Calculations on SrPdCl6 in R-3m with r2SCAN+rVV10 yield a theoretical band-gap energy of 0.86 eV.

With HSE06, we obtain for RhSBr in C2/m a theoretical band-gap energy of 1.82 eV.